Simulation summary

* KPt$_2$ in Fd$\bar{3}$m: r²SCAN theoretical density 12.26 g/cm³, energy above the convex hull of competing phases 46 meV/atom, cohesive energy 4.35 eV atom⁻¹, total DOS at the Fermi energy 0.36 per eV per atom
* BaMgSn in P4/nmm: LDA theoretical density 5.04 g/cm³, total DOS at the Fermi energy 0.12 per eV per atom
* Nb$_2$O$_3$BrCl$_3$ in Pna2$_1$: r²SCAN theoretical density 3.11 g/cm³, energy above the convex hull of competing phases 11 meV/atom, cohesive energy 5.06 eV atom⁻¹
* PaNi$_5$H in F$\bar{4}$3m: r²SCAN theoretical density 10.70 g/cm³, cohesive energy 4.81 eV atom⁻¹, total DOS at the Fermi energy 0.202 per eV per atom
* defect chalcopyrite CdAl$_2$Te$_4$: r²SCAN theoretical density 4.86 g/cm³, energy above the convex hull of competing phases -22 meV/atom, cohesive energy 3.06 eV atom⁻¹ [experiment: density = 5.1 g/cm³ (defect chalcopyrite, structure uncertain)]
* Pt3Al in Pm-3m: r2SCAN+rVV10 theoretical density 17.43 g/cm³, energy above the convex hull of competing phases 15 meV/atom, cohesive energy 6.19 eV atom⁻¹, total DOS at the Fermi energy 0.69 per eV per atom [experiment: Pt3Al (phase not stated): density = 17.453 g/cm³ (X-ray)]
* CsH2PO4 in P21: r²SCAN theoretical density 3.25 g/cm³, energy above the convex hull of competing phases -16 meV/atom, cohesive energy 4.48 eV atom⁻¹ [experiment: CsH2PO4 (monoclinic, P21/m): density = 3.2 g/cm³]
* Lu$_2$SbO$_2$ in I4/mmm: r2SCAN+rVV10 theoretical density 9.21 g/cm³, energy above the convex hull of competing phases -14 meV/atom, cohesive energy 6.48 eV atom⁻¹, total DOS at the Fermi energy 0.12 per eV per atom
* CdHfF$_6$ in R$\bar{3}$: r²SCAN theoretical density 4.99 g/cm³, energy above the convex hull of competing phases 22 meV/atom, cohesive energy 5.05 eV atom⁻¹
* 1T-ZrS$_2$: r2SCAN+rVV10 theoretical density 3.76 g/cm³, cohesive energy 5.84 eV atom⁻¹ [experiment: density = 3.87 g/cm³ (hexagonal), cohesive energy = 5.98 eV per atom (heats of formation)]
* florenskyite (TiFeP): GGA-PBE theoretical density 6.08 g/cm³, energy above the convex hull of competing phases -103 meV/atom, cohesive energy 5.64 eV atom⁻¹, total DOS at the Fermi energy 0.91 per eV per atom
* CsAlTe$_2$ in I4/mcm: r2SCAN+rVV10 theoretical density 4.72 g/cm³, energy above the convex hull of competing phases 20 meV/atom, cohesive energy 3.36 eV atom⁻¹
* B2 RhAl in Pm-3m: r²SCAN theoretical density 8.18 g/cm³, energy above the convex hull of competing phases -177 meV/atom, cohesive energy 5.68 eV atom⁻¹, total DOS at the Fermi energy 0.21 per eV per atom [experiment: density = 8.1 g/cm³ (X-ray)]
* Ba$_3$Si$_4$ in Immm: r2SCAN+rVV10 theoretical density 4.42 g/cm³, energy above the convex hull of competing phases 7 meV/atom, cohesive energy 4.23 eV atom⁻¹, total DOS at the Fermi energy 0.55 per eV per atom
* Li2CoAs in P4/nmm: r²SCAN theoretical density 4.92 g/cm³, cohesive energy 3.06 eV atom⁻¹, total DOS at the Fermi energy 0.425 per eV per atom
* Sb(SO$_4$)F in P$\bar{1}$: r2SCAN+rVV10 theoretical density 4.08 g/cm³, cohesive energy 4.24 eV atom⁻¹
* α-Mg$_2$P$_2$O$_7$ in P2$_1$/c: r²SCAN theoretical density 3.09 g/cm³, energy above the convex hull of competing phases -24 meV/atom, cohesive energy 5.51 eV atom⁻¹ [experiment: density = 3.06 g/cm³ (monoclinic)]
* PbBr$_2$ in P2$_1$/m: r²SCAN theoretical density 5.95 g/cm³, energy above the convex hull of competing phases -378 meV/atom, cohesive energy 2.89 eV atom⁻¹ [experiment: PbBr2 (Pnma): density = 6.66 g/cm³, cohesive energy = 166.3 kcal/mol]
* 3R-NbSe2 in R3m: optB86b-vdW theoretical density 6.36 g/cm³, total DOS at the Fermi energy 0.95 per eV per atom [experiment: NbSe2 (hexagonal, P63/mmc): density = 6.3 g/cm³ (298 K)]
* AlTaO$_4$ in P$\bar{4}$2$_1$m: r²SCAN theoretical density 7.30 g/cm³, cohesive energy 6.99 eV atom⁻¹ [experiment: AlTaO4 (alumotantite, Pbcn): density = 7.47 g/cm³]
* RhIr$_2$ in I4/mmm: GGA-PBE theoretical density 18.81 g/cm³, energy above the convex hull of competing phases -3 meV/atom, cohesive energy 6.82 eV atom⁻¹, total DOS at the Fermi energy 1.01 per eV per atom
* Au$_2$O(SeO$_3$)$_2$ in Pba2: r2SCAN+rVV10 theoretical density 7.03 g/cm³, energy above the convex hull of competing phases 5 meV/atom, cohesive energy 3.50 eV atom⁻¹
* RbClF$_4$ in P4/m: r²SCAN theoretical density 2.78 g/cm³, energy above the convex hull of competing phases 32 meV/atom, cohesive energy 2.44 eV atom⁻¹
* YFeSi in P4/nmm: r²SCAN theoretical density 5.23 g/cm³, energy above the convex hull of competing phases 55 meV/atom, total DOS at the Fermi energy 0.69 per eV per atom